At the r2SCAN level, HfCu5Al7 (Imm2) shows a field gradient Vzz (Hf) of -4.88 ×10²¹ V/m², a field gradient's asymmetry (Hf) of 0.38, a quadrupole coupling size (Hf) of 398 MHz and a highest NQR line (Hf) of 84.0 MHz. At the r2SCAN level, cubic TiPd2Zn (Fm-3m) shows an electrons per atom (filled shells, Ti 3d) of 2.8, a band centre from the Fermi level (filled shells, Ti 3d) of -2.37 eV, an electrons per atom (filled shells, Pd 4d) of 9.3, a band centre from the Fermi level (filled shells, Pd 4d) of -3.74 eV, an electrons per atom (filled shells, Zn 3d) of 10 and a band centre from the Fermi level (filled shells, Zn 3d) of -7.37 eV. At the r2SCAN shifted to the HSE06 gap with spin–orbit coupling level, K2PaF7 (C2/c) shows an onset of direct absorption at 1 per μm of 6.05 eV, a computed onset above band gap of 0.01 eV, an onset of direct absorption at 10 per μm of 6.36 eV, a direct absorption at 589 nm of 0.00 per μm and an efficiency of an ideal solar cell 0.5 μm thick by direct absorption of 0.0 %. At the r2SCAN level, hexagonal Mg5Pd3 (P-62m) shows an interband ε2 (0.5 eV) of 50, an interband ε2 (0.75 eV) of 27, an interband ε2 (1 eV) of 27, an interband ε2 (1.25 eV) of 24, an interband ε2 (1.5 eV) of 13 and an interband ε2 (2 eV) of 9.8. According to r2SCAN, tetragonal V5GaB2 (I4/mcm) has a permittivity at 633 nm (ε1) of 4.0 and a permittivity at 633 nm (ε2) of 22. According to r2SCAN, cubic MgPt12B4 (Im-3) has an electrons per atom (filled shells, Pt 5d) of 9.0, a band centre from the Fermi level (filled shells, Pt 5d) of -3.21 eV, an electrons per atom (filled shells, B 2p) of 2.6 and a band centre from the Fermi level (filled shells, B 2p) of -5.56 eV. At the r2SCAN level, Sc3Pt4Al7 (C2/m) shows a bulk modulus of 131 GPa. According to r2SCAN+U, K2CuCoCl6 (P-1) has an energy of formation of -1.43 eV per atom. According to r2SCAN, hexagonal LaRhTe (P6_3/mmc) has a plasma frequency of 2.18 eV, a rms Fermi velocity of 4.18 ×10⁵ m/s, a resistivity times mean free path of 46.2 ×10⁻¹⁶ Ω m², a lowest plasma frequency of 1.42 eV, a highest plasma frequency of 2.47 eV and a resistivity times mean free path along best axis of 37.1 ×10⁻¹⁶ Ω m². According to r2SCAN+rVV10, monoclinic MnIrTe4 (P2/m) has a net moment of 0.00 μB per atom. At the r2SCAN+rVV10 level, cubic Bi2MgS4 (Fd-3m) shows a mean electron mass of 0.37 electron masses. According to r2SCAN, AgZnAl2 (P2/m) has a resistivity times mean free path along worst axis of 11.2 ×10⁻¹⁶ Ω m².